First-principles data

| compound | symmetry | system | functional | remark | result |
|---|---|---|---|---|---|
| corundum (Al2O3) | - | hydrogen-gallium pair (H_i–Ga_Al), charge 0, spin 1/2, about C3 symmetry, nucleus: Al with 6 O at 1.89 to 1.96 Å and 1 H at 1.96 Å, 1.96 Å from the atom with the most spin | r²SCAN on HSE06 geometries | this charge is never the stable one; the isotropic part lacks core polarization | ²⁷Al isotropic hyperfine coupling constant -26.1 MHz; b(²⁷Al) = (A_∥ − A_iso)/2 1.85 MHz |
| an O vacancy with added OH near the interface of SiO2 on Si0.75Ge0.25(001) strained to Si | - | 0.3 Å into the Si0.75Ge0.25 from interface 1 | HISS | one site in one model; a lower structure may be missing; not checked against measurements | passivation energy relative to molecular H2 and O2, E_F at Si0.75Ge0.25 mid-gap, negative when exothermic -4.13 eV; H2O-based passivation reaction energy with 1/2 H2 by-product (negative if exothermic), Fermi energy at mid-gap of Si0.75Ge0.25 -1.37 eV |
| Li-substituted ZnTe (F-43m, Zn-site dopant fraction 6.25%, dopant concentration 1.1×10²¹ cm⁻³) | - | neutral dopants in a periodic supercell, lattice constants fixed at the undoped r2SCAN+rVV10 values, without SOC | HSE06 on r²SCAN geometries | not checked against measurements | hole–dopant scattering potential (rms matrix element × cell volume) for states 0.73 Å⁻¹ apart and 0.23 eV from the band edge 37 eV Å³ |
| Cd-doped layered hexagonal ZnS (8.33% of cation sites, layers held flat) | - | fully relaxed, single Zn44Cd4S48 SQS | DFT-LDA | not checked against measurements | energy relative to the wurtzite-type (B4) structure 346.6 meV per formula unit |
| fourth transition state in the aqueous cleavage of the Al-O bond of Al(OH)2(H2O)-OSi(OH)3 (a cluster model of a silicate of Al) by H2O2 (keeping its O-O bond) | - | 3 further explicit waters, etchant at 1 mol/L, a path on which the metal first binds the new group; at this point: Al-O breaks | B3LYP-D4/C-PCM | - | unsigned wavenumber of the imaginary mode 68 1/cm |
| zinc-blende GaAs | F-43m | interstitial silicon (Si_i) diffusion, path: the lowest for long-range travel, charge 0 | HSE06 hybrid DFT | a rival form or path lies close; the same calculation in r2SCAN missed its lab check | migration volume (positive if pressure raises the barrier) -2.4 Å³; biaxial strain sensitivity of the activation energy for migration, (001) plane, tension positive, signed minimum over orientations -15 meV/%; strain derivative of the migration barrier for biaxial strain in the (001) plane (tensile positive), maximum over orientations 68 meV/%; minimum strain derivative of the migration barrier over orientations, uniaxial stress along [110] (tensile strain positive) -11 meV/%; highest change in migration barrier per unit tensile strain over all orientations, uniaxial stress along [110] 38 meV/% |
| Si(100)-(2×1) passivated with one Cl per dimer atom (two per dimer) | - | etch step Cl(g) → Cl (on the site's own Si), with the surface's P-Si and Si-Cl parted, and Si-Cl formed (the first reaction of Cl• near the Si-Si dimer bond of (*Si)2(*SiCl)SiCl; doped with P; P in place of a subsurface Si, two bonds from the site), A = 1.18 nm² per surface cell | HSE06-D3(BJ)//r²SCAN+rVV10 | not checked against measurements; without the halogen atom's spin-orbit coupling | E(product) − E(separated reactants) -3.14 eV |
| 3-atom Rh cluster adsorbed on H-passivated Ge(100)-2×1, one H bonded to every dimer atom | - | minimum-energy geometry found, adsorbate–surface reaction allowed | r²SCAN+rVV10 | this method missed its lab check; an atom lies within the surface; includes the cost of raising sunken adatoms to the surface; it reacts with the surface, and a lower structure may well be missing | energy gain per atom on clustering of isolated adatoms (positive if clustering is favourable) 1.03 eV |